First-principles data

compound & case & method & remark & atom-projected weight of O at the conduction band edge E_C [%] & spin splitting at the bottom of the conduction band (E_minority − E_majority) [eV] \\
\hline
AlSb (F-43m) with O replacing 3.12% of the Sb atoms (5.4×10²⁰ cm⁻³) & periodic charge-neutral dopants, lattice of the undoped crystal from vdW-corrected r2SCAN (rVV10), site point group 3m, no spin-orbit coupling & HSE06 on r2SCAN geometries & not checked against measurements & 0.3 & 0.022 \\
AlP (F-43m) with O replacing 3.12% of the P atoms (7.6×10²⁰ cm⁻³) & periodically repeated neutral impurity with 3m point symmetry, at the pure host's r2SCAN lattice constants, SOC not included & LAK on r2SCAN geometries & not checked against measurements & 1.3 & -0.089 \\